{"formula": "orthorhombic FePt₆Ni₅", "sg": "Cmmm", "case": "neutral V(Pt) defect (next to 2 Fe, 6 Ni and 4 Pt), 36-atom host supercell", "xc": "r2SCAN", "average DOS within approximately ±0.4 eV of the Fermi level [states/eV per atom]": 0.815, "spin polarisation of the electronic states near the Fermi level [%]": -53.28, "total magnetic moment per cell [μ_B]": 30.04, "largest on-site spin moment [μ_B]": 3.467}
{"formula": "orthorhombic NbTi₃O₈", "sg": "Pmm2", "case": "N(O) defect (site 2 of 6), sublattice concentration 1/16", "xc": "HSE06", "average DOS within approximately ±0.4 eV of the Fermi level [states/eV per atom]": 0.114}
{"formula": "hexagonal YbAuSb(101̄0) slab", "sg": "P6₃mc", "case": "12.1 Å thick film", "xc": "PBEsol", "remark": "doubtful: the average over energy may be far from the value at the Fermi level itself, and can even change the other way", "average DOS within approximately ±0.2 eV of the Fermi level [states/eV per atom]": 3.221}
{"formula": "orthorhombic Zn₂VO₄", "sg": "Imma", "xc": "N12", "largest on-site spin moment [μ_B]": 0.965}
{"formula": "orthorhombic Na₂HgBr₄", "sg": "Cmmm", "case": "neutral V(Na) defect, 28-atom host supercell", "xc": "TM", "total magnetic moment per cell [μ_B]": 0.998, "largest on-site spin moment [μ_B]": 0.074}
{"formula": "Heusler TiPd₂Al", "sg": "Fm3̄m", "xc": "HISS", "average DOS within approximately ±0.2 eV of the Fermi level [states/eV per atom]": 0.609, "mean Fermi velocity ⟨v_F⟩ [10⁵ m/s]": 4.641}
{"formula": "Ti2TaSi6", "sg": "C222", "case": "(001) surface, 13.1 Å film", "xc": "r²SCAN+SOC", "average DOS within approximately ±0.2 eV of the Fermi level [states/eV per atom]": 0.489}
{"formula": "AlB2-type ZrB₂", "case": "Ce(Zr) defect, sublattice concentration 1/8", "xc": "HSE06", "energy of substitution [eV]": 2.3}
{"formula": "In5Al2Sb7", "sg": "Cm", "case": "B substituting for Al (site 1 of 2), 1 in 6", "xc": "r²SCANh", "calculated largest E_g near the Fermi energy [eV]": 0.494, "calculated E_gap (HOMO-LUMO) [eV]": 0.494}
{"formula": "tetragonal AgAl₃(001) slab", "sg": "P4/nmm", "case": "15.8 Å thick film", "xc": "r²SCAN+SOC", "work function φ [eV]": 4.7}
{"formula": "Hf4S4SeTe3", "sg": "P3m1", "case": "La substituting for Hf (next to 3 S and 3 Se), 1 in 12", "xc": "HSE06+D3(BJ)", "remark": "doubtful: it includes the strain energy of another functional's geometry", "energy of substitution [eV]": -0.3}
{"formula": "triclinic Pd₅Au₄Ag₂", "sg": "P1̄", "xc": "LDA", "remark": "doubtful", "average DOS within approximately ±0.4 eV of the Fermi level [states/eV per atom]": 0.606}
{"formula": "tetragonal La₅CS₄", "sg": "I4/m", "xc": "MACE-MPA-0 (machine-learned potential)", "modulus of rigidity (Hill average) [GPa]": 38.94, "E_Hill [GPa]": 99.45, "C11 [GPa]": 146.2, "C12 [GPa]": 45.37, "C13 [GPa]": 29.48, "C33 [GPa]": 168.3}
{"formula": "tetragonal BaAg₂Sn₂", "sg": "I4/mmm", "xc": "PET-MAD-S 1.6 (machine-learned potential)", "E_f [eV per atom]": -0.4}
{"formula": "tetragonal Rb₂TiBr₂Cl₄", "sg": "I4/mmm", "xc": "vdW-DF", "E_f [eV per atom]": -2.1}
{"formula": "Ba2Sr2P2O", "sg": "I4/mmm", "case": "(100) surface, 9.6 Å film", "xc": "sX-LDA", "E_vac − E_VBM [eV]": 2.5}
{"formula": "tetragonal IrFe₄Ru₄", "sg": "I4/mmm", "xc": "PBEsol+DMFT", "max. long-lived d moment (PM state) [μ_B]": 0.989, "largest equal-time local magnetic moment of any d shell [μ_B]": 2.084, "effective mass enhancement": 2.005}
{"formula": "Sc5ZrRh4", "sg": "P4/mmm", "case": "(110) surface, 6.8 Å film", "xc": "PBEsol", "remark": "doubtful", "average DOS within approximately ±0.2 eV of the Fermi level [states/eV per atom]": 0.821}
{"formula": "TaWAu", "case": "(100) film, about 8 Å thick, with Pt for the outermost Au", "xc": "HSE06", "calculated band gap [eV]": 0.0}
{"formula": "tetragonal BaZrIr(100) slab", "sg": "P4/nmm", "case": "7.0 Å thick film", "xc": "r2SCAN", "mean distance to the closest neighbouring atom [Å]": 2.884, "height difference between the highest and lowest nuclei in the film [Å]": 5.208, "minimum interatomic distance [Å]": 2.516}
{"formula": "PtPd3", "sg": "P-6m2", "case": "Au substituting for Pt, 25% Au", "xc": "LDA", "average DOS within approximately ±0.4 eV of the Fermi level [states/eV per atom]": 1.608}
{"formula": "monoclinic Y₅ZrSb₆", "sg": "C2/m", "case": "neutral V(Sb) defect (site 2 of 2), 36-site supercell, all Δμ = 0 relative to the elemental phases", "xc": "PET-OMAD-S (machine-learned potential)", "E_form [eV]": 3.3}
{"formula": "tetragonal UOSe(100) slab", "sg": "P4/nmm", "case": "7.6 Å thick film", "xc": "PBEsol", "specific surface energy [J/m²]": 1.0}
{"formula": "tetragonal Sc₃PdGa₂(101) slab", "sg": "P4/mmm", "case": "12.6 Å thick film", "xc": "HISS", "work function φ [eV]": 3.5}
{"formula": "trigonal MgLaCu₂Ga₂", "sg": "P3̄m1", "xc": "HSE06", "calculated band gap [eV]": 0.0}
{"formula": "tetragonal Na₂CrO₄(100) slab", "sg": "I4̄2m", "case": "11.0 Å thick film", "xc": "PBEsol", "E_vac − E_VBM [eV]": 6.6}
{"formula": "orthorhombic Ag₄Cu(110) slab", "sg": "Pmmm", "case": "6.8 Å thick film", "xc": "r2SCAN", "work function φ [eV]": 4.5}
{"formula": "trigonal MgHgZn₂Te₄", "sg": "P3m1", "xc": "HSE06", "calculated band gap [eV]": 1.3}
{"formula": "rhombohedral Ti₈C₅", "sg": "R3̄m", "case": "Zr(Ti) defect (4-fold site), with 3.12% zirconium", "xc": "PBEsol", "average DOS within approximately ±0.4 eV of the Fermi level [states/eV per atom]": 0.506}
{"formula": "Ir4Si5", "sg": "P21/m", "case": "Sn substituting for Ir (next to 3 Ir and 7 Si), 1 in 16", "xc": "r2SCAN", "energy of substitution [eV]": 4.6}
{"formula": "monoclinic IrBi₂", "sg": "C2/m", "xc": "SevenNet-l3i5 (machine-learned potential)", "E_f [eV per atom]": 0.0}
{"formula": "tetragonal HfCu₄Zn₄(100) slab", "sg": "I4/mmm", "case": "16.8 Å thick film", "xc": "r²SCAN+rVV10+SOC", "remark": "doubtful: it includes the strain energy of another functional's geometry", "specific surface energy [J/m²]": 1.9}